Calculated properties

SiHMe3 adsorbed on bare Ru(0001), non-dissociative adsorption, θ = 0.99 nm⁻² by vdW-DF2 (remark: the same calculation in r2SCAN+rVV10 missed its lab check; at best metastable, as a reacted form is lower in r2SCAN+rVV10) => electronic adsorption energy ΔE_ads, exothermic negative -0.37 eV
AlH(CH3)Cl* dissociation to AlH(CH3)* + Cl* on the NiAl(110) surface exposing both Al and Ni by r2SCAN+rVV10//rev-vdW-DF2 (remark: the same calculation in rev-vdW-DF2 missed its lab check) => intrinsic activation energy of the surface step, from the adsorbed reactant 0.50 eV, E_a,app (from the gas-phase reactant) -1.76 eV